ceria (CeO2) (Fm-3m, No. 225), vacancy on the O sublattice (VO)
functional: the study of a defect in HSE06 (with r²SCAN's lattice and size correction)
HSE06 energy separation between the deepest anion vacancy level and the nearer band edge: 0.50 eV

calcium-ferrite-type CaGa2O4 (Pnma), O vacancy
functional: the study of a defect in HSE06 (with r²SCAN's lattice and size correction)
HSE06 energy separation between the deepest anion vacancy level and the nearer band edge: 1.47 eV
HSE06 donor ionization energy: 1.47 eV

I-Cu2MoS4 (I-42m), S vacancy
functional: the study of a defect in HSE06 (with r²SCAN+rVV10's lattice and size correction)
HSE06 energy separation between the deepest anion vacancy level and the nearer band edge: 0.38 eV
HSE06 donor ionization energy: 1.60 eV

R-Nb2O5, vacancy on the O sublattice (VO)
functional: the study of a defect in HSE06 (with r²SCAN's lattice and size correction)
HSE06 energy separation between the deepest anion vacancy level and the nearer band edge: 0.39 eV

Hg3CdSe4 (Pmn21, No. 31), vacancy on the Se sublattice (VSe)
functional: a hydrogen-like model (on r²SCAN+rVV10's band mass)
remark: a hydrogen-like estimate
HSE06 energy separation between the deepest anion vacancy level and the nearer band edge: 0.01 eV
HSE06 donor ionization energy: 0.00 eV

Cs3AgTe2 (R-3c, No. 167), vacancy on the Te sublattice (VTe)
functional: the study of a defect in HSE06 (with r²SCAN+rVV10's lattice and size correction)
HSE06 energy separation between the deepest anion vacancy level and the nearer band edge: 1.28 eV
HSE06 donor ionization energy: 1.28 eV

β-HgS (F-43m), S vacancy
functional: a hydrogen-like model (on r²SCAN+rVV10's band mass)
remark: a hydrogen-like estimate
HSE06 energy separation between the deepest anion vacancy level and the nearer band edge: 0.01 eV
HSE06 donor ionization energy: 0.00 eV